DFT results

Formula & Symmetry & System & Method & Result \\
\hline
ZnCd4Se5 & R3m & - & r2SCAN+rVV10 & calculated minimum direct band gap 1.05 eV \\
GaSc3O6 & R-3 & free holes & HSE06 with spin–orbit coupling & Seebeck coefficient (1e+18 cm⁻³ doping, 300 K) 732 uV/K; Seebeck coefficient (1e+19 cm⁻³ doping, 300 K) 534 uV/K; Seebeck coefficient (1e+20 cm⁻³ doping, 300 K) 338 uV/K; Seebeck coefficient (1e+21 cm⁻³ doping, 300 K) 157 uV/K \\